First-principles data

[r2SCAN meta-GGA] Y4Mg5Ni2 [#10]: per-atom electron population of the occupied Y(4d) states = 2.5, normalized first moment of the occupied Y 4d projected density of states about EF = -1.59 eV, per-atom electron population of the occupied Ni(3d) states = 8.9, normalized first moment of the occupied Ni 3d projected density of states about EF = -1.97 eV
[r2SCAN meta-GGA] Ba2GdO3Br [#129]: per-atom electron population of the occupied O(2p) states = 5.1, oxygen 2p band centre (filled states only, valence band top at zero) = -1.30 eV, per-atom electron population of the occupied Br(4p) states = 5.7, bromine 4p band centre (filled states only, valence band top at zero) = -2.23 eV
[r2SCAN+rVV10] C30H30HgN4 [#2]: per-atom electron population of the occupied N(2p) states = 3.3, nitrogen 2p band centre (filled states only, valence band top at zero) = -4.78 eV, per-atom electron population of the occupied H(1s) states = 0.7, hydrogen 1s band centre (filled states only, valence band top at zero) = -6.50 eV, per-atom electron population of the occupied Hg(5d) states = 9.8, mercury 5d band centre (filled states only, valence band top at zero) = -6.03 eV
[r2SCAN meta-GGA] LaPd2SnSb [P4/nmm]: per-atom electron population of the occupied Sb(5p) states = 3.3, normalized first moment of the occupied Sb 5p projected density of states about EF = -3.64 eV
[r2SCAN+rVV10] UAsSe4 [#10]: per-atom electron population of the occupied Se(4p) states = 4.2, selenium 4p band centre (filled states only, valence band top at zero) = -1.90 eV
[r2SCAN meta-GGA] TiNb4Ir5 [P4/mmm]: per-atom electron population of the occupied Ti(3d) states = 2.8, normalized first moment of the occupied Ti 3d projected density of states about EF = -3.21 eV, per-atom electron population of the occupied Nb(4d) states = 4.2, normalized first moment of the occupied Nb 4d projected density of states about EF = -2.71 eV, per-atom electron population of the occupied Ir(5d) states = 7.9, normalized first moment of the occupied Ir 5d projected density of states about EF = -3.37 eV
[r2SCAN meta-GGA] Sr6Au3Zn [#11]: per-atom electron population of the occupied Au(5d) states = 9.9, normalized first moment of the occupied Au 5d projected density of states about EF = -4.72 eV, per-atom electron population of the occupied Zn(3d) states = 10, normalized first moment of the occupied Zn 3d projected density of states about EF = -7.38 eV
[r2SCAN meta-GGA] LaAlGe (lanthanum aluminum germanide) [#194]: per-atom electron population of the occupied La(5d) states = 2.3, normalized first moment of the occupied La 5d projected density of states about EF = -2.21 eV, per-atom electron population of the occupied La(4f) states = 0.1, normalized first moment of the occupied La 4f projected density of states about EF = -1.93 eV, per-atom electron population of the occupied Al(3p) states = 2.0, normalized first moment of the occupied Al 3p projected density of states about EF = -3.57 eV